When a (110)-oriented intermetallic IrRhZnGa surface [F$\bar{4}$3m] (6.3 Å thick) is calculated with rev-vdW-DF2 (remark: doubtful: it includes the strain energy of another functional's geometry), the surface energy is 1.94 J/m2.